DFT results

H_i defect in amorphous In-Ga-Zn oxide, cation ratio In:Ga:Zn = 2:2:1, mean over 8 sites with 2 In around the site by HSE06 (remark: a learned potential made the glass; probably too shallow; leaves out levels buried in the valence band) -> filled Kohn-Sham level of H relative to the conduction band minimum (charge -1) -2.09 eV
interstitial H in amorphous In-Zn-O with an In/Zn atomic ratio of 1/1, mean over sites by HSE06 (remark: a learned potential made the glass; probably too shallow; leaves out levels buried in the valence band, so may be too shallow; some of its traps are shallow in r2SCAN, and may ionise in a larger cell) -> filled Kohn-Sham level of H relative to the conduction band minimum (charge -1) -1.53 eV
H_i defect in amorphous In-Ga-Zn oxide, cation ratio In:Ga:Zn = 5:1:6, mean over sites by HSE06 (relaxed in HSE06) (remark: a learned potential made the glass; probably too shallow; leaves out levels buried in the valence band, so may be too shallow) -> filled Kohn-Sham level of H relative to the conduction band minimum (charge -1) -1.76 eV
H_i defect in amorphous In-Ga-Zn oxide, cation ratio In:Ga:Zn = 3:1:1, mean over 4 sites with 1 In + 1 Ga around the site by HSE06 (remark: a learned potential made the glass; probably too shallow; leaves out levels buried in the valence band) -> filled Kohn-Sham level of H relative to the conduction band minimum (charge -1) -1.73 eV